DFT results

K<sub>2</sub>Pb<sub>2</sub>AsSb (space group No. 156), neutral missing Sb atom, 24-atom host supercell by r²SCAN (remark: doubtful: the moment doesn't fit the electron count, so bands are partly filled on this k-mesh) => calculated gap between filled and empty levels 0.000 eV